Simulation summary

- IrCo3Ni in R3m: PBEsol+DMFT maximum long-time d-shell magnetic moment in the paramagnetic phase 0.910 μ_B, maximum short-time (τ = 0) d-shell moment 1.653 μ_B, m*/m_band 2.129
- trigonal BaFeO6I(11-20) surface in P312, 5.2 Å film: HSE12s (remark: not the ground state) computed E_gap 1.92 eV
- monoclinic Bi2Sb2STe5 in P2/m, sheet, 1 layer: r²SCAN+D3(BJ) cleavage energy Ecl 0.32 J/m2
- orthorhombic ZnGePAs in I2_12_12_1: DFT-r2SCAN length of lattice vector a 5.540 Å, cell length b 5.580 Å, lattice constant c 10.96 Å
- Mg2Ag2In in P4/mbm: DFT-r2SCAN length of lattice vector a 7.564 Å, lattice constant c 3.454 Å
- hexagonal ZrAuCu(11-20) surface in P-6m2, 13.4 Å film: DFT-HSE06 DOS within ~0.2 eV of EF 0.616 states/eV per atom
- monoclinic NbVW2Ti4C8 in C2/m: MACE-MPA-0 (machine-learned potential) volume per atom 10.2 Å3/atom
- Fe3Al2B2 in Cmmm, (110) surface, 14.2 Å film: optB88-vdW DOS within ~0.2 eV of EF 0.663 states/eV per atom, DOS spin polarization near EF 0.11 %, largest on-site spin moment 1.413 μ_B